Simulation summary

We ran r²SCAN ΔSCF on r²SCAN+rVV10 geometries on a C atom (in C2H5O; bonded to 2 H, O and C) of reacted MeCHO (turned into C2H5O (with H from the slab, on Ru)) on Ru(0001), with a full layer of H in fcc hollows (coverage 0.99 per nm²) (remark: not checked against measurements; other products may be lower) and found that its core-level C 1s binding-energy shift (relative to C bonded to H, O and C in gaseous MeCHO, after adding the adsorbate-free surface's work function) is -3.00 eV, its initial-state part of the C 1s shift (relative to C bonded to H, O and C in gaseous MeCHO, after adding the adsorbate-free surface's work function) is -0.12 eV and its final-state (screening) part of the C 1s shift (relative to C bonded to H, O and C in gaseous MeCHO, after adding the adsorbate-free surface's work function) is -2.88 eV. We ran PBEsol ΔSCF on r²SCAN+rVV10 geometries on a C atom (in C2H5; bonded to 3 H and C) of reacted C2H4 (turned into C2H5 (with H from the slab, on Si)) on Si(111), with one H on each top Si atom (coverage 0.87 per nm²) (remark: not checked against measurements; other products may be lower) and found that its C 1s BE shift (reference: C attached to C and 2 H in C2H4 vapor) is -1.55 eV. When a C atom (in C2H5Zn; bonded to 3 H and C) of reacted ZnEt2 (split into C2H5Zn (on Ir) and C2H5 (on Ir)) on (111) surface of iridium with 25% of its fcc hollows occupied by oxygen in a 2×2 superstructure (coverage 0.98 per nm²) is calculated with PBEsol ΔSCF on r²SCAN+rVV10 geometries (remark: not checked against measurements; other products may be lower), the C 1s core-level shift vs. C bonded to 3 H and C in gaseous DEZ (adsorbate-free surface work function added) is -1.01 eV. When a C atom (in a molecule with no bond to the surface; bonded to 3 H and Si; one of 3 alike) of intact adsorbed trimethyl(pyrrolidino)silane on OH-terminated α-cristobalite SiO2(101) bearing 4.9 single Si–OH groups per square nanometer (coverage 0.61 per nm²) is calculated with HSE06 ΔSCF on r²SCAN+rVV10 geometries (remark: not checked against measurements), the core-level C 1s binding-energy shift (relative to C bonded to 3 H and Si in gaseous SiMe3(NC4H8)) is 0.00 eV. When a C atom (in C5H3F6O2; bonded to 2 C and O) of reacted hexafluoroacetylacetone (enol) (turned into C5H3F6O2 (with H from the slab, on Si)) on dimerized (100) surface of Si0.5Ge0.5 with (2×1) periodicity and one hydrogen atom adsorbed on each dimer atom (coverage 0.82 per nm²) is calculated with r²SCAN ΔSCF on r²SCAN+rVV10 geometries (remark: not checked against measurements; one random arrangement of the alloy; other products may be lower), the ΔE_B(C 1s) vs. C bonded to O and 2 C in Hhfac(g) (heavy-neighbor distances 1.31, 1.36 and 1.52 Å) is -2.71 eV, the initial-state part of the C 1s shift (relative to C bonded to O and 2 C in gaseous Hhfac, 1.31, 1.36 and 1.52 Å from its heavy neighbours) is -1.49 eV and the final-state (screening) part of the C 1s shift (relative to C bonded to O and 2 C in gaseous Hhfac, 1.31, 1.36 and 1.52 Å from its heavy neighbours) is -1.22 eV. When a C atom (in C2H5S; bonded to 3 H and C) of reacted EtSH (split into C2H5S (on Zr) and H (on O)) on hydroxylated (-111) surface of monoclinic ZrO2 with 4.5 bridging OH groups per nm² (coverage 0.75 per nm²) is calculated with PBEsol ΔSCF on r²SCAN+rVV10 geometries (remark: not checked against measurements; other products may be lower), the C 1s core-level shift vs. C bonded to 3 H and C in gaseous EtSH is -1.64 eV. We ran r²SCAN ΔSCF on r²SCAN+rVV10 geometries on a C atom (in C6H15HfN2; bonded to 3 H and C; C-C 1.51 Å) of the adsorbed product of the step O-Hf(NEtMe)3* → O-Hf(NEtMe)(NMeCHMe)* + HNEtMe (earlier: Hf(NEtMe)4 binds at O-H and loses NEtMe as HNEtMe) on hydroxylated monoclinic HfO2 (-111) facet with 2.3 terminal OH and 2.3 μ-OH groups per nm² (coverage 0.76 per nm²) (remark: not checked against measurements; the product may have lower forms) and found that its C 1s core-level shift (CLS) relative to the C atom with 3 H and one C as nearest neighbors in the free Hf(NEtMe)4 molecule is -0.53 eV, its initial-state part of the C 1s shift (relative to C bonded to 3 H and C in gaseous Hf(NEtMe)4) is 0.37 eV and its final-state (screening) part of the C 1s shift (relative to C bonded to 3 H and C in gaseous Hf(NEtMe)4) is -0.90 eV. When a C atom (bonded to H and 2 C; one of 3 alike) of intact adsorbed pyridine on clean (0001)-oriented α-Al2O3 surface (coverage 0.73 per nm²) is calculated with r²SCAN ΔSCF on r²SCAN+rVV10 geometries (remark: not checked against measurements; less sure, as electrons probably drifted into a level that the hole pulls down), the core-level C 1s binding-energy shift (relative to C bonded to H and 2 C in gaseous pyridine, 1.39 and 1.39 Å from its heavy neighbours) is 0.65 eV and the final-state (screening) part of the C 1s shift (relative to C bonded to H and 2 C in gaseous pyridine, 1.39 and 1.39 Å from its heavy neighbours) is -0.86 eV. We ran RPBE ΔSCF on r²SCAN+rVV10 geometries on a C atom (bonded to 3 H and C) of intact adsorbed EtCOOH on bare (100) face of TiN (coverage 0.86 per nm²) (remark: not checked against measurements; at best metastable, as a reacted form is lower; the hole is probably overscreened in this small cell; a charge-transfer final state, so the main line may lie higher) and found that its C 1s binding energy shift relative to C bonded to 3 H and C in gas-phase propionic acid, after adding the work function of the adsorbate-free surface is -1.67 eV. When a C atom (in C2H5S; bonded to 2 H, C and S) of reacted EtSH (split into C2H5S (on Zn) and H (on O)) on hydroxylated (0001) slab of wurtzite ZnO (bridging OH: 5.6 nm⁻²) (coverage 0.92 per nm²) is calculated with PBEsol ΔSCF on r²SCAN+rVV10 geometries (remark: not checked against measurements; the slab has an unscreened polarization field; other products may be lower), the core-level C 1s binding-energy shift (relative to C bonded to 2 H, C and S in gaseous EtSH) is -2.71 eV. When a C atom (in C5H5Mg; bonded to H, 2 C and Mg; one of 5 alike) of reacted MgCp2 (split into C5H5Mg (on Co) and C5H5 (on Co)) on bare Co(0001) surface (coverage 1.19 per nm²) is calculated with PBEsol ΔSCF on r²SCAN+rVV10 geometries (remark: not checked against measurements; other products may be lower; the hole is probably overscreened in this small cell; a charge-transfer final state, so the main line may lie higher), the core-level C 1s binding-energy shift (relative to C bonded to H, 2 C and Mg in gaseous MgCp2, after adding the adsorbate-free surface's work function) is -0.41 eV. When a C atom (in CH3; bonded to 3 H, and to Si of the surface; 1.9 Å above the adsorbate-free surface's top heavy atom) of reacted GaMe3 (split into CH3Ga (on Ni and Si) and 2 × CH3 (on Si)) on bare (010) surface of NiSi (space group Pnma, b < a and b < c) (coverage 0.89 per nm²) is calculated with r²SCAN ΔSCF on r²SCAN+rVV10 geometries (remark: not checked against measurements; the thin slab distorts; the surface is metastable, as it has a lower form; other products may be lower), the C 1s XPS chemical shift vs. gas-phase Ga(CH3)3 (C bonded to 3 H and Ga) after adding the surface's pre-adsorption work function is -1.37 eV, the initial-state part of the C 1s shift (relative to C bonded to 3 H and Ga in gaseous GaMe3, after adding the adsorbate-free surface's work function) is 1.01 eV and the final-state (screening) part of the C 1s shift (relative to C bonded to 3 H and Ga in gaseous GaMe3, after adding the adsorbate-free surface's work function) is -2.38 eV. When a C atom (in C2H5; bonded to 2 H and C, and to Si of the surface) of reacted ZnEt2 (split into C2H5Zn (on Co and Si) and C2H5 (on Si)) on adsorbate-free CoSi2(111) cut to expose an intact Si-Co-Si sandwich layer (coverage 0.91 per nm²) is calculated with PBEsol ΔSCF on r²SCAN+rVV10 geometries (remark: not checked against measurements; other products may be lower), the core-level C 1s binding-energy shift (relative to C bonded to 2 H, C and Zn in gaseous ZnEt2, after adding the adsorbate-free surface's work function) is -1.00 eV. We ran RPBE ΔSCF on r²SCAN+rVV10 geometries on a C atom (bonded to H and 2 C, and to Mo of the surface; C-C 1.43 to 1.45 Å, C-surface Mo 2.53 Å; one of 3 alike) of intact adsorbed benzaldehyde on bare Mo(110) (coverage 0.89 per nm²) (remark: not checked against measurements) and found that its core-level C 1s binding-energy shift (relative to C bonded to H and 2 C in gaseous benzaldehyde, 1.38 and 1.40 Å from its heavy neighbours, after adding the adsorbate-free surface's work function) is -1.47 eV. We ran PBEsol ΔSCF on r²SCAN+rVV10 geometries on a C atom (in C2H5; bonded to 2 H and C, and to Si of the surface) of reacted GaEt3 (split into C4H10Ga (on Si and Ti) and C2H5 (on Si and Ti)) on bare C54-TiSi2(001) (coverage 0.64 per nm²) (remark: not checked against measurements; the thin slab distorts; the surface is metastable, as it has a lower form; other products may be lower) and found that its core-level C 1s binding-energy shift (relative to C bonded to 2 H, C and Ga in gaseous GaEt3, after adding the adsorbate-free surface's work function) is -1.44 eV. We ran PBEsol ΔSCF on r²SCAN+rVV10 geometries on a C atom (in CF; bonded to F, and to Ru of the surface) of reacted CF3 (split into CF (on Ru) and 2 × F (on Al and Ru)) on bare (110) face of RuAl (coverage 1.00 per nm²) (remark: not checked against measurements; other products may be lower) and found that its C 1s CLS relative to C coordinated to 4 H in an isolated CH4 molecule, with the pre-adsorption surface work function added is 0.02 eV.